low-density amorphous InGaZnO4 (5.24 g/cm³), O atom (bonded to 1 In and 2 Zn; 3.99 Å from the defect) at interstitial H (charge +1; as a hydroxyl; nearest metals Ga at 2.4 Å, Zn at 2.7 Å, Zn at 2.9 Å, Zn at 2.9 Å and Ga at 3.1 Å); r2SCAN (remark: such values missed their lab check; a learned potential made the glass; the sign means little, as η is near 1); quadrupole coupling C_Q of ¹⁷O: 5.05 MHz; field-gradient asymmetry η: 0.90